| Compound | Space group | Functional | P-type doping limit above the valence-band top [eV] |
|---|---|---|---|
| RaZrO3 | No. 221 | the study of doping limits (r²SCAN, against HSE06's band edges) | 0.92 |